According to r2SCAN, Sr$_2$Ni$_{16}$Al (R3m) has a nearest neighbours (Ni–Al) of 2.31 Å, a nearest neighbours (Ni–Ni) of 2.37 Å and a nearest neighbours (Sr–Ni) of 2.99 Å. At the r2SCAN+U level, K3MgPu2O9 (Cm) shows a nearest neighbours (Pu–O) of 1.95 Å, a nearest neighbours (Mg–O) of 2.09 Å and a nearest neighbours (K–O) of 2.87 Å. According to r2SCAN, Sr2MgGa7 (P-4m2) has a nearest neighbours (Ga–Ga) of 2.52 Å, a nearest neighbours (Mg–Ga) of 2.70 Å and a nearest neighbours (Sr–Ga) of 3.34 Å. According to r2SCAN, LaRhAu (P21/c) has a nearest neighbours (La–Rh) of 2.64 Å and a nearest neighbours (Rh–Au) of 2.76 Å. At the r2SCAN level, Pd$_5$Au (Cmmm) shows a nearest neighbours (Pd–Pd) of 2.76 Å and a nearest neighbours (Pd–Au) of 2.79 Å. According to r2SCAN, Ru$_2$PdGa$_3$ (Cmmm) has a nearest neighbours (Ru–Ga) of 2.56 Å and a nearest neighbours (Pd–Ga) of 2.60 Å. According to r2SCAN, Y$_{12}$Co$_6$Pt (Im$\bar{3}$) has a nearest neighbours (Co–Co) of 2.16 Å, a nearest neighbours (Y–Co) of 2.71 Å and a nearest neighbours (Y–Pt) of 3.39 Å. According to r2SCAN+rVV10, NaPb$_2$InCl$_8$ (P2/m) has a nearest neighbours (In–Cl) of 2.53 Å, a nearest neighbours (Na–Cl) of 2.77 Å and a nearest neighbours (Pb–Cl) of 2.78 Å. At the r2SCAN+rVV10 level, W3(PO4)2(P2O7)3 (P-3c1) shows a nearest neighbours (P–O) of 1.44 Å and a nearest neighbours (W–O) of 1.89 Å. According to r2SCAN+rVV10, Cs3La3UTe8 (R-3m, no. 166) has a nearest neighbours (U–Te) of 3.10 Å, a nearest neighbours (La–Te) of 3.22 Å and a nearest neighbours (Cs–Te) of 3.81 Å. According to r2SCAN+rVV10, K$_2$SnAsH (P2$_1$/m) has a nearest neighbours (Sn–H) of 1.85 Å, a nearest neighbours (K–H) of 2.61 Å and a nearest neighbours (Sn–As) of 2.69 Å. At the r2SCAN level, ordered Ag$_3$In$_{0.5}$Ga$_{0.5}$ (P4/mmm) shows a nearest neighbours (Ag–Ag) of 2.85 Å, a nearest neighbours (Ag–Ga) of 2.85 Å and a nearest neighbours (Ag–In) of 2.95 Å.